First-principles data

A lanthanum dopant on a barium site in BaCaZnSe3 (No. 63) (1 in every 6 substituted) was studied in vdW-DF-C09 (remark: doubtful: it includes the strain energy of another functional's geometry), where its ΔE_sub equals 1.46 eV. the (110) Ti2TaMo3 surface (No. 99) (d_slab = 6.7 Å) was studied in HSE06 (remark: doubtful: it includes the strain energy of another functional's geometry), where its γ_surf equals 2.51 J/m².